[r2SCAN] trigonal Ba2Cd2O2SeTe (P3m1): ρ = 5.694 g/cm³, mean nearest-neighbour distance = 2.405 Å, cell length a = 4.385 Å, lattice parameter c = 12.93 Å
[r2SCAN] In2GaAs2Sb (P3m1), +1.6% uniaxial strain along [0001]: ⟨ε⊥⟩ = -0.356 %